First-principles data

At the HSE06+D3 level, Ga3As2P in Cmc21 shows a mean atomic volume of 21.2 Å3/atom.

At the r2SCAN with the RPA's correction level, a neutral vacancy on the N sublattice (V_N) in tetragonal Hf2 K1 N3 in I4/mmm shows a formation energy of a neutral N vacancy including the random phase approximation correction of 4.25 eV.

At the r2SCAN level, tetragonal Ni2 Rh1 Ti1 in P4/mmm shows a modulus of rigidity (G) of 113 GPa and a tensile modulus of 290 GPa.

At the r2SCAN+rVV10 level, RuSi in Pnma shows a bulk modulus B0 of 243 GPa.

At the r2SCAN level, the (113) surface of tetragonal Ga1 Ru2 Sc4 Zn1 in P4/mmm shows a surface energy σ of 1.67 J m-2.

According to r2SCAN, the (110) surface of cubic Ga1 Rh2 Sc1 in Fm-3m has a work function of 4.16 eV.

According to the study of adsorption in BEEF-vdW (on RPBE's structures), the (001) surface of orthorhombic Ge3 Si1 Ti2 in Pmma has a standard deviation of the hydrogen adsorption energy over the BEEF-vdW ensemble of 0.14 eV, a standard deviation of the nitrogen adsorption energy over the BEEF-vdW ensemble of 0.33 eV and a BEEF-vdW ensemble uncertainty in the adsorption energy difference between H and N of 0.24 eV.

As measured, V2O5 (Pmmn) has a bulk modulus of 50 GPa. At the r2SCAN level, gamma′-V2O5 in Pnma shows a bulk modulus B0 of 30 GPa.

According to LDA, rhombohedral As6 O25 Si5 in R-3 has a ρ of 3.56 g cm⁻³.

According to PBEsol, orthorhombic B2 C2 Mg1 in P2221 has a ρ of 2.46 g cm⁻³ and an E_compound − E_competing phases of 20 meV/atom.

At the r2SCAN level, monoclinic As8 Ni8 V1 Zr7 in Pm (non-spin-polarized) shows a ρ of 8.10 g cm⁻³, a cohesive energy of the solid of 5.24 eV per atom and a DOS at EF of 0.459 per eV per atom.

At the HSE06 level, triclinic N1 Nb1 O5 in P-1 shows a calculated band gap Eg of 3.88 eV.

According to a fit to the RPA's screening (on r2SCAN's bands), tetragonal As2 Be1 Ge1 in I-42d has an inverse screening length of 1.23 Å⁻¹.

According to r2SCAN+U, monoclinic Bi1 Mg2 O12 V3 in C2/c has a bulk modulus B0 of 75 GPa.

At the r2SCAN+rVV10 level, monoclinic Cd1 Mg2 Te3 in Cc shows a modulus of rigidity (G) of 13 GPa and a tensile modulus of 36 GPa.

According to r2SCAN, tetragonal Co2 Fe1 Ni2 in P-4m2 has a formation energy of -0.08 eV per atom.

According to r2SCAN+rVV10, the (01-11) surface of trigonal Ba1 Sn2 Te2 in P-3m1 has a surface energy σ of 0.39 J m-2.

At the r2SCAN level, trigonal N3 Ta2 in P-3m1 shows a ρ of 10.90 g cm⁻³, an E_compound − E_competing phases of 317 meV/atom, a cohesive energy of the solid of 7.03 eV per atom and a DOS at EF of 0.48 per eV per atom.

According to r2SCAN, tetragonal Ag3 Ge4 P6 Sn1 in I-42m has a calculated minimum vertical gap between the valence and conduction bands of 0.78 eV.

According to r2SCAN+rVV10, tetragonal Bi1 Rb1 Ti2 W5 in P4/nmm has a formation energy of -0.09 eV per atom.

At the r2SCAN+rVV10 level, monoclinic Bi14 Cs1 Ni14 Te4 Y16 in Pm shows a calculated band gap Eg of 0.00 eV.

At the r2SCANh level, trigonal Ba1 Li2 Sb2 Sr1 in P-3m1 shows a calculated minimum vertical gap between the valence and conduction bands of 1.77 eV, a calculated energy gap including spin-orbit interaction of 1.26 eV, a ρ of 4.45 g cm⁻³ and an E_compound − E_competing phases of 2 meV/atom.

According to r2SCAN+rVV10, orthorhombic Al2 In1 Sb3 in Cmc21 has a ρ of 4.80 g cm⁻³, an E_compound − E_competing phases of 7 meV/atom and a cohesive energy of the solid of 3.31 eV per atom.

At the r2SCAN+rVV10 level, trigonal Ni2 Sr2 Zn1 in P-3m1 shows a mean atomic volume of 26.1 Å3/atom.

According to r2SCAN, against HSE06's band edges, a Ru interstitial (Ru_i) in rhombohedral Al1 Ge1 La1 O6 Sr1 in R3 has a donor ionisation energy (EC − ED) of 2.31 eV and a deepest defect level measured from the nearest band edge of 2.31 eV.

According to r2SCAN, the (01-15) surface of trigonal C3 Hf6 N5 in P-3m1 has a surface energy σ of 1.53 J m-2.

According to r2SCAN, the (013) surface of orthorhombic In2 O5 Te1 in Pnma has a VBM depth below vacuum of 6.31 eV.

According to r2SCAN, orthorhombic Sc2 Si4 Ta2 Ti1 in Pnma has a formation energy of -0.82 eV per atom.

According to r2SCAN, Nb2Fe3Co9P7 in P-6 has a largest local moment of 2.26 μ_B, a Js of 0.51 T, a magnitude of the spin polarization at the Fermi level of 76 % and an energy gain of the FM state over the most stable alternative spin configuration of 49 meV per magnetic atom.

According to r2SCAN, tetragonal Be8 Ge7 P16 Pb1 in P-4 has a bulk modulus B0 of 88 GPa.

At the LDA against the same mixture level, Ta7PtB8 in Pmmn (compare: mixture) shows a LDA energy relative to the mixture of competing phases of 8 meV/atom.

According to r2SCAN, tetragonal Ca3 Cs1 O1 in P4/nmm has a bulk modulus B0 of 7 GPa.